CCSD(T)//ωB97X-D3(BJ) gives the gas-phase dissociative ionization e⁻ + Hacnac → CH3NHC(CH3)CHCO⁺ + CH3 + 2 e⁻ (parent molecule: 4-methylamino-3-penten-2-one) an Eth (thermochemical, 0 K) of 9.13 eV.
CCSD(T)//ωB97X-D3(BJ) gives the gas-phase dissociative electron attachment e⁻ + ZrEtCl2 → ZrEtCl + Cl⁻ (remark: not checked against measurements; a ground state's spin is unsure) an Eth (thermochemical, 0 K) of 1.88 eV.
r2SCAN-D4//ωB97X-D3(BJ) gives the gas-phase dissociative ionization e⁻ + MoF2(OH) → MoF2⁺ + OH + 2 e⁻ (remark: not checked against measurements) an Eth (thermochemical, 0 K) of 13.29 eV.
B2GP-PLYP-D3(BJ)//ωB97X-D3(BJ) predicts that the gas-phase dissociative ionization e⁻ + LaCl → La + Cl⁺ + 2 e⁻ (remark: not checked against measurements; includes a large, rough spin-orbit shift; a ground state's spin is unsure; spin-contaminated; an atom's spin-orbit lowering may be too small) has an Eth (thermochemical, 0 K) of 18.05 eV.
r2SCAN-D4//ωB97X-D3(BJ) predicts that H atom elimination from H3PO4 upon gas-phase electron capture to leave the HOPO2OH⁻ anion (parent molecule: phosphoric acid) (remark: not checked against measurements) has an Eth (thermochemical, 0 K) of 0.60 eV.
r2SCAN-D4//ωB97X-D3(BJ) predicts that the reaction VO(OH)(g) + e⁻ → V(OH)(g) + O⁻(g) (remark: not checked against measurements) has an Eth (thermochemical, 0 K) of 4.93 eV.
CCSD(T)//ωB97X-D3(BJ) predicts that the gas-phase dissociative electron attachment e⁻ + Hacac → CH3C(CH)OH⁻ + CH3CO (parent molecule: acetylacetone (enol)) (remark: not checked against measurements) has an Eth (thermochemical, 0 K) of 3.47 eV.
ωB97M-V//ωB97X-D3(BJ) gives the gas-phase dissociative ionization e⁻ + MoO2Cl(OtBu) → MoO2(OtBu) + Cl⁺ + 2 e⁻ (remark: not checked against measurements) an Eth (thermochemical, 0 K) of 17.22 eV.
PBE0-D3(BJ)//ωB97X-D3(BJ) gives the reaction GeOF(g) + e⁻ → GeO(g) + F⁻(g) (remark: not checked against measurements) an Eth (thermochemical, 0 K) of -0.53 eV.
CCSD(T)//ωB97X-D3(BJ) gives the gas-phase dissociative ionization e⁻ + SiH2(NEt2) → SiH(NEt2)⁺ + H + 2 e⁻ (remark: not checked against measurements) an Eth (thermochemical, 0 K) of 9.96 eV.
B2GP-PLYP-D3(BJ)//ωB97X-D3(BJ) gives the gas-phase dissociative ionization e⁻ + RhH(PF3)3 → Rh(PF3)3 + H⁺ + 2 e⁻ (remark: not checked against measurements) an Eth (thermochemical, 0 K) of 16.73 eV.
r2SCAN-D4//ωB97X-D3(BJ) gives the gas-phase dissociative electron attachment e⁻ + SnMe3(acac) → SnMe2(acac)⁻ (rearranged) + CH3 (acac: acetylacetonato) (remark: not checked against measurements) an Eth (thermochemical, 0 K) of 0.41 eV.
CCSD(T)//ωB97X-D3(BJ) gives the gas-phase dissociative ionization e⁻ + InH(OEt) → InH⁺ + OEt + 2 e⁻ (remark: not checked against measurements; a structure keeps a stray imaginary mode) an Eth (thermochemical, 0 K) of 9.87 eV.
B2GP-PLYP-D3(BJ)//ωB97X-D3(BJ) predicts that the dissociative (e,2e) ionization of gas-phase GeH2(NH2) to NH2⁺ and neutral GeH2 (remark: not checked against measurements) has an Eth (thermochemical, 0 K) of 13.65 eV.
ωB97M-V//ωB97X-D3(BJ) predicts that the gas-phase dissociative electron attachment e⁻ + SbCl3(PH3) → SbCl2(PH3) + Cl⁻ (remark: not checked against measurements) has an Eth (thermochemical, 0 K) of -0.22 eV.
CCSD(T)//ωB97X-D3(BJ) gives the dissociative (e,2e) reaction of gas-phase SeO leading to O⁺ and atomic Se (remark: not checked against measurements) an Eth (thermochemical, 0 K) of 17.79 eV.
CCSD(T)//ωB97X-D3(BJ) predicts that the gas-phase dissociative electron attachment e⁻ + AlBr3(SMe2) → AlBr2(SMe2) + Br⁻ (remark: not checked against measurements) has an Eth (thermochemical, 0 K) of 1.22 eV.
CCSD(T)//ωB97X-D3(BJ) predicts that the gas-phase dissociative electron attachment e⁻ + WOI → WI⁻ + O (remark: not checked against measurements; some of this molecule's thresholds have a large triples correction; a ground state's spin is unsure) has an Eth (thermochemical, 0 K) of 5.77 eV.
PBE0-D3(BJ)//ωB97X-D3(BJ) gives electron-impact ion-pair formation from gas-phase SiCl2Br giving SiClBr⁺ and Cl⁻ (remark: not checked against measurements) an Eth (thermochemical, 0 K) of 8.75 eV.
B2GP-PLYP-D3(BJ)//ωB97X-D3(BJ) predicts that the reaction As(SH)2(g) + e⁻ → As(SH)⁺(g) + SH(g) + 2e⁻ (remark: not checked against measurements) has an Eth (thermochemical, 0 K) of 10.64 eV.
B2GP-PLYP-D3(BJ)//ωB97X-D3(BJ) gives the reaction CBr3I(g) + e⁻ → CBr2I(g) + Br⁻(g) (remark: not checked against measurements) an Eth (thermochemical, 0 K) of -1.00 eV.
ωB97M-V//ωB97X-D3(BJ) predicts that electron-impact ion-pair formation from gas-phase TaO2(OH) giving TaO(OH)⁺ and O⁻ (remark: not checked against measurements) has an Eth (thermochemical, 0 K) of 12.72 eV.
B2GP-PLYP-D3(BJ)//ωB97X-D3(BJ) gives F atom elimination from OsF5 upon gas-phase electron capture to leave the OsF4⁻ anion (remark: not checked against measurements) an Eth (thermochemical, 0 K) of -0.88 eV.
CCSD(T)//ωB97X-D3(BJ) predicts that the reaction GeCl2(OH2)(g) + e⁻ → GeCl(OH2)(g) + Cl⁻(g) (remark: not checked against measurements) has an Eth (thermochemical, 0 K) of 0.62 eV.